Computed values

Formula & Space group & System & Theory & Calculated smallest direct gap [eV] \\
\hline
Cd$_2$C$_3$ & C2/m & - & HSE06 & 1.155 \\
Mg$_3$SrO$_4$ & Cmmm & - & WC & 3.201 \\
BaPbBO3Br & P3 & +1.2% biaxial strain in the (0001) plane & LDA & 3.882 \\
ordered Si$_{0.5}$Ge$_{0.5}$ & P6$_3$mc & +1% (10-10) biaxial strain & LDA & 0.557 \\